Computed values

## rhombohedral diantimony tritelluride
perturbation theory (r2SCAN) results
high-frequency dielectric constant ε∞ used in the AMSET calculation: 35.7

## rhombohedral Cu4TiSe4 (space group #160), temperature: 900, bands: hse06, carriers: electrons, doping: 19
perturbation theory (r2SCAN) results
high-frequency dielectric constant ε∞ used in the AMSET calculation: 10.5

## cinnabar-type HgSe (space group P3121), temperature: 600, bands: hse06, carriers: electrons, doping: 19
perturbation theory (r2SCAN) results
high-frequency dielectric constant ε∞ used in the AMSET calculation: 10.1

## hexagonal KGeSb (space group #186), temperature: 300, bands: hse06, carriers: electrons, doping: 19
perturbation theory (r2SCAN) results
high-frequency dielectric constant ε∞ used in the AMSET calculation: 10.2

## cubic Ba4Zn4Sn18Ge (space group #217), temperature: 600, bands: hse06, carriers: holes, doping: 19
perturbation theory (r2SCAN) results
high-frequency dielectric constant ε∞ used in the AMSET calculation: 26.5

## LiMoO2 (space group P-1), temperature: 900, bands: hse06, carriers: electrons, doping: 19
perturbation theory (r2SCAN) results
high-frequency dielectric constant ε∞ used in the AMSET calculation: 9.2

## CdSb2 (space group Pna21)
perturbation theory (r2SCAN) results
high-frequency dielectric constant ε∞ used in the AMSET calculation: 12.1

## CuAu2TaTe4 (space group P-42m), temperature: 600, bands: hse06, carriers: electrons, doping: 19
perturbation theory (r2SCAN) results
high-frequency dielectric constant ε∞ used in the AMSET calculation: 9.0

## monoclinic PbSn2GeTe4 (space group #8)
perturbation theory (r2SCAN) results
high-frequency dielectric constant ε∞ used in the AMSET calculation: 34.1

## rhombohedral Bi6TeO12 (space group #148), temperature: 900, bands: hse06, carriers: electrons, doping: 19
perturbation theory (r2SCAN) results
high-frequency dielectric constant ε∞ used in the AMSET calculation: 5.5

## orthorhombic Mg2HgS3 (space group #43)
perturbation theory (r2SCAN) results
high-frequency dielectric constant ε∞ used in the AMSET calculation: 4.9

## tetragonal CuAu3Ga2Al2Te8 (space group #81), temperature: 600, bands: hse06, carriers: holes, doping: 19
perturbation theory (r2SCAN) results
high-frequency dielectric constant ε∞ used in the AMSET calculation: 12.0

## tetragonal Ga4SnTe9 (space group #75), temperature: 600, bands: hse06, carriers: electrons, doping: 19
perturbation theory (r2SCAN) results
high-frequency dielectric constant ε∞ used in the AMSET calculation: 12.9

## ZnSiSb2 (space group I-42d), temperature: 600, bands: hse06, carriers: holes, doping: 19
perturbation theory (r2SCAN) results
high-frequency dielectric constant ε∞ used in the AMSET calculation: 14.4

## monoclinic SnGe2Te3 (space group #8)
perturbation theory (r2SCAN) results
high-frequency dielectric constant ε∞ used in the AMSET calculation: 39.1

## cubic CdTe2 (space group #205), temperature: 600, bands: hse06, carriers: electrons, doping: 19
perturbation theory (r2SCAN) results
high-frequency dielectric constant ε∞ used in the AMSET calculation: 12.6

## NaAg3NiPdO6 (space group R3c), temperature: 600, bands: hse06, carriers: electrons, doping: 19
perturbation theory (r2SCAN) results
high-frequency dielectric constant ε∞ used in the AMSET calculation: 12.2

## rhombohedral Zn2Ga3RhO8 (space group #166), temperature: 300, bands: hse06, carriers: electrons, doping: 19
perturbation theory (r2SCAN) results
high-frequency dielectric constant ε∞ used in the AMSET calculation: 4.4

## AgZnAuSiTe4 (space group I-4), temperature: 300, bands: hse06, carriers: electrons, doping: 19
perturbation theory (r2SCAN) results
high-frequency dielectric constant ε∞ used in the AMSET calculation: 11.6

## orthorhombic PbSnS2 (space group #26), temperature: 600, bands: hse06, carriers: electrons, doping: 19
perturbation theory (r2SCAN) results
high-frequency dielectric constant ε∞ used in the AMSET calculation: 11.9

## monoclinic Pb2SnGeTe4 (space group #8), temperature: 600, bands: hse06, carriers: electrons, doping: 19
perturbation theory (r2SCAN) results
high-frequency dielectric constant ε∞ used in the AMSET calculation: 29.3

## rhombohedral CdGa4Sb4Se (space group #160)
perturbation theory (r2SCAN) results
high-frequency dielectric constant ε∞ used in the AMSET calculation: 13.2

## Ga2Te5 (space group I4/m), temperature: 600, bands: hse06, carriers: holes, doping: 19
perturbation theory (r2SCAN) results
high-frequency dielectric constant ε∞ used in the AMSET calculation: 13.1

## monoclinic KBaBiUO7 (space group #11)
perturbation theory (r2SCAN) results
high-frequency dielectric constant ε∞ used in the AMSET calculation: 4.4

## hexagonal calcium polonide (space group #194), temperature: 900, bands: hse06, carriers: electrons, doping: 19
perturbation theory (r2SCAN) results
high-frequency dielectric constant ε∞ used in the AMSET calculation: 6.8

## rhombohedral InSbSi2Te6 (space group #146), temperature: 600, bands: hse06, carriers: electrons, doping: 19
perturbation theory (r2SCAN) results
high-frequency dielectric constant ε∞ used in the AMSET calculation: 13.3

## orthorhombic BiInTe (space group #62), temperature: 600, bands: hse06, carriers: electrons, doping: 19
perturbation theory (r2SCAN) results
high-frequency dielectric constant ε∞ used in the AMSET calculation: 13.3

## orthorhombic ZrSnTe3 (space group #70), temperature: 600, bands: hse06, carriers: holes, doping: 19
perturbation theory (r2SCAN) results
high-frequency dielectric constant ε∞ used in the AMSET calculation: 14.7

## monoclinic YGeSbTe4 (space group #11)
perturbation theory (r2SCAN) results
high-frequency dielectric constant ε∞ used in the AMSET calculation: 13.8

## rhombohedral HgGa4P4Se (space group #160)
perturbation theory (r2SCAN) results
high-frequency dielectric constant ε∞ used in the AMSET calculation: 9.8

## 2H-carborundum, temperature: 300, bands: hse06, carriers: holes, doping: 19
perturbation theory (r2SCAN) results
high-frequency dielectric constant ε∞ used in the AMSET calculation: 6.6

## orthorhombic ordered SnAs1.5P0.5 (space group #55)
perturbation theory (r2SCAN) results
high-frequency dielectric constant ε∞ used in the AMSET calculation: 13.7